First-principles data

compound	space group	case	method	mean electron effective mass [m_e]
MgGeSb2	Pna2_1, orthorhombic	ε_biax = -0.5% in the (001) plane	DFT (PBE)	0.05